Q: What does HSE give for the complex formed by a germanium dopant on a silicon site and an oxygen dopant on a nitrogen site (Ge$_{\mathrm{Si}}$–O$_{\mathrm{N}}$) in beta-Si$_{3}$N$_{4}$ (P6$_{3}$/m) (charge 0, spin 1/2, on the N site with 3 Si at a mean 1.73 Å, about Cs symmetry, nucleus: N with 3 Si at 1.75 to 1.76 Å, 2.55 Å from the atom with the most spin) (remark: this charge is never the stable one)?
A: The principal ¹⁴N hyperfine value (smallest in size) is 3.37 MHz, the principal ¹⁴N hyperfine value (middle in size) is 3.37 MHz, the principal ¹⁴N hyperfine value (largest in size) is 13.8 MHz and the core-polarization part of the isotropic ¹⁴N hyperfine coupling is -3.26 MHz.